DFT results

compound	symmetry	functional	result
NiGa<sub>2</sub>Te<sub>4</sub>	P1	r2SCAN+rVV10	mean phonon frequency (Ni) 167 cm-1; mean phonon frequency (Ga) 158 cm-1; mean phonon frequency (Te) 106 cm-1
Sr<sub>2</sub>LaIrO<sub>6</sub>	R-3	r2SCAN meta-GGA	mean phonon frequency (Sr) 117 cm-1; mean phonon frequency (La) 144 cm-1; mean phonon frequency (Ir) 196 cm-1; mean phonon frequency (O) 362 cm-1
TlP<sub>5</sub>	Pmc2<sub>1</sub>	r2SCAN meta-GGA	mean phonon frequency (Tl) 38 cm-1; mean phonon frequency (P) 287 cm-1
Ca<sub>6</sub>PdO<sub>8</sub>	Fm-3m	r2SCAN meta-GGA	mean phonon frequency (Ca) 239 cm-1; mean phonon frequency (Pd) 239 cm-1; mean phonon frequency (O) 387 cm-1
LaCrSe<sub>3</sub>	Pnma	r2SCAN meta-GGA	mean phonon frequency (La) 101 cm-1; mean phonon frequency (Cr) 214 cm-1; mean phonon frequency (Se) 144 cm-1
BaGa<sub>2</sub>SiSe<sub>6</sub>	P1	r2SCAN+rVV10	mean phonon frequency (Ba) 55 cm-1; mean phonon frequency (Ga) 181 cm-1; mean phonon frequency (Si) 374 cm-1; mean phonon frequency (Se) 145 cm-1
Ca<sub>5</sub>Ir<sub>3</sub>O<sub>12</sub>	P-62m	r2SCAN meta-GGA	mean phonon frequency (Ca) 222 cm-1; mean phonon frequency (Ir) 187 cm-1; mean phonon frequency (O) 440 cm-1
double perovskite Ca2MnWO6	-	r2SCAN+U	mean phonon frequency (Ca) 210 cm-1; mean phonon frequency (Mn) 197 cm-1; mean phonon frequency (W) 189 cm-1; mean phonon frequency (O) 422 cm-1
zircon-type HoVO<sub>4</sub>	-	r2SCAN meta-GGA	mean phonon frequency (Ho) 134 cm-1; mean phonon frequency (V) 435 cm-1; mean phonon frequency (O) 438 cm-1
tau-MnAl	P4/mmm	r2SCAN meta-GGA	mean phonon frequency (Mn) 198 cm-1; mean phonon frequency (Al) 283 cm-1
Cd3BeTe4	P-43m	r2SCAN+rVV10	mean phonon frequency (Cd) 97 cm-1; mean phonon frequency (Be) 381 cm-1; mean phonon frequency (Te) 110 cm-1
Y2Pd2O7	Fd-3m	r2SCAN meta-GGA	mean phonon frequency (Y) 179 cm-1; mean phonon frequency (Pd) 264 cm-1; mean phonon frequency (O) 464 cm-1